Computed values

Formula & Symmetry & Theory & DOS within ~0.4 eV of E$_{F}$ [states/eV per atom] \\
\hline
TiRhAg$_{2}$Al$_{8}$ & P422, No. 89 & PBEsol+SOC & 0.459 \\
PtSi$_{2}$ & Fm$\bar{3}$m, No. 225 & WC & 0.317 \\
Ti$_{4}$Ta$_{4}$Se$_{3}$S & I4mm, No. 107 & rVV10 & 0.627 \\
Ca$_{2}$CuO$_{3}$ & Immm, No. 71 & AM05+U & 0.136 \\